First-principles data

Sb at the Σ17 (530)[001] symmetric tilt grain boundary in bcc Mo, one solute atom per 0.87 nm² / RPBE (remark: the same calculation in r2SCAN missed its lab check) / min E_seg vs. substitutional solute in bulk Mo (E_seg < 0: segregation favored): -0.90 eV